Calculated properties

When Cs4PbSnSe6 in Cm (+2% biaxial strain in the (001) plane) is calculated with HSE06@PBE, the calculated VBM–CBM gap is 1.9 eV.

We ran r²SCAN on MnFePt in P3m1 (remark: not the ground state) and found that its net spin moment is 2.3 μB/atom.

We ran GGA-PBEsol on Ba2TiSnO6 in Amm2 (+2.4% uniaxial strain along [100], other dimensions held) and found that its lowest q = 0 optical phonon frequency ν_opt (minus sign if imaginary) is 89.71 cm-1, its direction-averaged optical dielectric constant is 5.165 and its mean long-wavelength refractive index is 2.273.

We ran PET-OMat-S (machine-learned potential) on W4S3Se5 in Cm (Cm order with 55% unlike pairs) (remark: doubtful: it includes the strain energy of another functional's geometry) and found that its E_f is -0.6 eV/atom.

We ran GGA-PBE on Zn2STe in P-4m2 (-3% biaxial strain in the (001) plane) and found that its relative change in the (001) interplanar spacing is 3.252 %.

When SnGeN2 in Ima2 (-0.75% biaxial strain in the (001) plane) is calculated with r²SCAN, the cell length a is 5.621 Å, the unit-cell edge length b is 7.678 Å, the unit cell dimension c is 5.109 Å, the crystal density is 6.609 g/cm³, the mean nearest-neighbor separation is 1.951 Å and the minimum distance from Ge to its nearest neighbors is 1.829 Å.

We ran r²SCAN on TaMo3S8 in P-6m2 (+4.5% biaxial strain in the (0001) plane) and found that its near-Fermi-level density of states (DOS, window half-width ≈ 0.4 eV) is 0.193 states/eV per atom.

We ran GGA-PBEsol on LiMoSO in R3m (at 5 GPa) and found that its atomic volume is 11 Å³/atom.